| Crystal | Symmetry | System | Functional | Remark | Result |
|---|---|---|---|---|---|
| Pd₃AuSn₂Sb₆ | R3̄ | - | MN15-L | - | density of states within about 0.4 eV of the Fermi level 0.430 states/eV per atom |
| A15 V₃Au | Pm3̄n | As_V, 1 in 24 | r2SCAN | - | substitution energy 0.14 eV |
| BaRhCu2 | - | (11-20) film, about 8 Å thick (on the ordered crystal's own axes), with Ni for the outermost Cu | HSE06 | doubtful: the run may have ended in a false, metastable or unconverged electronic or spin state | net moment 0.25 μB/atom |
| HfRh₂Al₅ | I4/mmm | (100)-oriented surface, 4.1 Å film | r2SCAN | - | density of states within about 0.2 eV of the Fermi level 0.730 states/eV per atom |